Calculations on Nb2C (Pnma) with r²SCAN with HSE06's edges yield an electron Schottky barrier at the interface with GaN(10−10) from r2SCAN using HSE06 band edges of 1.32 eV and a p-type Schottky barrier height on GaN(10−10) (r2SCAN with HSE06 band edges) of 1.88 eV.